DFT results

1. glassy Si₀.₂₂C₀.₇₈ (2.014 g/cc): r2SCAN+rVV10 (remark: a learned potential made the glass) harmonic heat capacity (500 K) 1.13 J/(g K), harmonic heat capacity (600 K) 1.24 J/(g K)